With HSE06 hybrid DFT, we obtain for Cd2SeTe in P3m1 a volume of 32 Å³ per atom. With r2SCAN meta-GGA, we obtain for SnGa4Te7 in Pc a Te-site bond distance averaged over the first neighbor shell of 2.641 Å. Calculations on Sc3GaAl3P7 in R3m with HSE06 hybrid DFT yield a computed lowest direct bandgap of 2.237 eV. Calculations on Pt2Pd3Ni3 in Pmmm (at the lattice parameters of Fe2Pd3Ni3) with SevenNet-l3i5 (machine-learned potential) yield a Voigt–Reuss–Hill shear modulus of 87.44 GPa, a polycrystalline Young's modulus (Hill) of 238.4 GPa, an isotropic Poisson ratio (VRH) of 0.363, a polycrystalline longitudinal elastic wave velocity vl of 5.365 km s⁻¹, a transverse sound velocity vt of the polycrystalline aggregate of 2.486 km s⁻¹ and an elastic Debye temperature θD of 354.6 K. With r2SCAN+rVV10, we obtain for PdPtB in Fdd2 a DOS near EF (about ±0.4 eV) of 0.251 states/eV per atom. With rVV10, we obtain for C6H6Se4 in P21 (at 1 GPa) an effective mass of electrons of 2.39 m₀. With MS-PBEl, we obtain for Au5Ag4Sb in P3m1 (remark: doubtful: it includes the strain energy of another functional's geometry) a formation enthalpy of 0.1 eV atom⁻¹. Calculations on Ca8Pd in Fm-3m with r2SCAN meta-GGA yield a Voigt–Reuss–Hill shear modulus of 10.37 GPa, a polycrystalline Young's modulus (Hill) of 26.53 GPa, an elastic stiffness constant C11 of 28.77 GPa, an elastic stiffness constant C12 of 15.57 GPa and an elastic stiffness constant C44 of 14.05 GPa.